Simulation summary

Calculations on Lu on Hf's site next to Ta on Hf's site in monoclinic HfO2 [P21/c] (in its lowest form at each charge) with hybrid DFT (HSE06) (remark: the supercell may bias an open shell's anisotropy; not checked against measurements) yield a lowest principal value of the elastic dipole (positive if it expands the crystal) (charge +1, Fermi level at the valence band top) of 1.5 eV, a middle principal value of the elastic dipole (positive if it expands the crystal) (charge +1, Fermi level at the valence band top) of 2.8 eV and a highest principal value of the elastic dipole (positive if it expands the crystal) (charge +1, Fermi level at the valence band top) of 3.7 eV.
With DD-r2SCAN, we obtain for a defect pair of an Al-for-Si substitution and a C-on-Si antisite in 4H-carborundum (most stable configuration of each charge state) (remark: not checked against measurements) a lowest principal value of the elastic dipole (positive if it expands the crystal) (charge 0) of -12.3 eV, a middle principal value of the elastic dipole (positive if it expands the crystal) (charge 0) of -8.1 eV and a highest principal value of the elastic dipole (positive if it expands the crystal) (charge 0) of -6.2 eV.
With DFT (r2SCAN), we obtain for a defect pair of a C-for-N substitution and a Sc-for-Al substitution in wurtzite aluminium nitride (most stable configuration of each charge state) (remark: not checked against measurements) a lowest principal value of the elastic dipole (positive if it expands the crystal) (charge +3, Fermi level at the valence band top) of 10.3 eV, a middle principal value of the elastic dipole (positive if it expands the crystal) (charge +3, Fermi level at the valence band top) of 11.3 eV and a highest principal value of the elastic dipole (positive if it expands the crystal) (charge +3, Fermi level at the valence band top) of 34.7 eV.
With DD-r2SCAN, we obtain for a defect pair of a P-for-Si substitution and a Sn-for-Si substitution in low quartz (silicon(IV) oxide) (most stable configuration of each charge state) (remark: not checked against measurements) a lowest principal value of the elastic dipole (positive if it expands the crystal) (charge +1, Fermi level at the valence band top) of -4.3 eV, a middle principal value of the elastic dipole (positive if it expands the crystal) (charge +1, Fermi level at the valence band top) of 2.0 eV and a highest principal value of the elastic dipole (positive if it expands the crystal) (charge +1, Fermi level at the valence band top) of 4.0 eV.
With DD-r2SCAN, we obtain for an Ir-for-Ga substitution in ZB gallium monoarsenide (most stable configuration of each charge state) a lowest principal value of the elastic dipole (positive if it expands the crystal) (charge +1, Fermi level at the valence band top) of -2.9 eV, a middle principal value of the elastic dipole (positive if it expands the crystal) (charge +1, Fermi level at the valence band top) of -2.5 eV and a highest principal value of the elastic dipole (positive if it expands the crystal) (charge +1, Fermi level at the valence band top) of 3.5 eV.